HSE06 run on MgBr2, isolated sheet finished: calculated energy gap = 6.11 eV
rVV10 run on monoclinic SnGeBi4Te8 in C2/m, monoclinic, isolated sheet, 1-layer finished: calculated energy gap = 0.67 eV
HSE06@PBE run on tetragonal HgTeWO6(100) slab in P-421m, tetragonal, thickness t = 5.3 Å finished: calculated energy gap = 4.40 eV
HSE06@PBE run on monoclinic ZrGeO4(100) slab in C2/m, monoclinic, thickness t = 11.2 Å finished: calculated energy gap = 5.27 eV
rev-vdW-DF2 run on 1T-SnS2, isolated sheet, 5L finished: calculated energy gap = 1.30 eV; vs expt.: SnS2 (P-3m1): band gap = 2.27 eV (monolayer)
HSE06@PBE run on matlockite-type BaHCl(100) slab, thickness t = 4.3 Å finished: calculated energy gap = 4.99 eV
PBE run on trigonal ordered GaAs0.5Sb0.5(11-20) slab in P3m1, trigonal, thickness t = 10.6 Å finished: calculated energy gap = 0.71 eV; vs expt.: bulk GaAs0.5Sb0.5 (alloy, F-43m): band gap = 0.81 eV
PBE run on Hf4PdCd in C2/m, (100) surface, 11.8 Å film finished: calculated energy gap = 0.00 eV